First-principles data

In3Ga2Sb5 (F222), As substituting for Sb (site 3 of 3), 1 in 15; DFT-LDA (remark: doubtful: it includes the strain energy of another functional's geometry); ΔE_sub -0.19 eV
LiNbO3-type lithium tantalate, Sc replacing Li, substituted fraction x = 1/8; HSE06 hybrid DFT (remark: doubtful: it includes the strain energy of another functional's geometry); ΔE_sub 0.38 eV
trigonal silver aluminum disulfide (P3m1), Co replacing Ag, substituted fraction x = 1/9; r²SCAN+rVV10; ΔE_sub 0.85 eV
Ga2AlN2As (Imm2), In substituting for Al, 1 in 5; optB86b-vdW (remark: doubtful: it includes the strain energy of another functional's geometry); ΔE_sub 1.73 eV
A15 Mo3Ge, Zr replacing Mo, substituted fraction x = 1/24; PET-OMat-S (machine-learned potential); ΔE_sub -0.24 eV
K2PtCl6-type RuK2Br6, Cl replacing Br, substituted fraction x = 1/24; PET-OMat-S (machine-learned potential); ΔE_sub -0.43 eV
orthorhombic GaZn3La2Ge4 (C222), Sr replacing La, substituted fraction x = 1/6; r2SCAN meta-GGA; ΔE_sub 0.28 eV
cubic Na3TeF (Pm-3m), I replacing Te, substituted fraction x = 1/8; PBEsol+D3(BJ) (remark: doubtful); ΔE_sub 0.63 eV
CaF2-type platinum dialuminide, Cr replacing Pt, substituted fraction x = 1/8; HSE06 hybrid DFT (remark: doubtful: it includes the strain energy of another functional's geometry); ΔE_sub 4.23 eV
monoclinic nickel(II) tungstate, In replacing Ni, substituted fraction x = 1/4; AM05 (remark: not the ground state; doubtful: it includes the strain energy of another functional's geometry); ΔE_sub -1.49 eV
WH (P-3m1), Mo substituting for W, 1 in 18; r²SCAN+SOC (remark: doubtful: it includes the strain energy of another functional's geometry); ΔE_sub -0.38 eV
cubic Hf4BC3 (Pm-3m), F replacing B, substituted fraction x = 1/4; DFT (PBEsol); ΔE_sub -3.81 eV
trigonal Pd6Y2P3 (P31m), Hf replacing Y, substituted fraction x = 1/6; DFT (PBEsol); ΔE_sub 1.62 eV
A15 triniobium aluminide, Cd replacing Nb, substituted fraction x = 1/24; HSE06 hybrid DFT; ΔE_sub 0.03 eV
PtSSe, P replacing Se (site 3 of 4) in a sheet, substituted fraction x = 1/12; HSE06 hybrid DFT (remark: doubtful: it includes the strain energy of another functional's geometry); ΔE_sub 1.29 eV
trigonal HgCdRbCsSb2 (P3m1), In replacing Hg, substituted fraction x = 1/4; MACE-MPA-0 (machine-learned potential); ΔE_sub 0.38 eV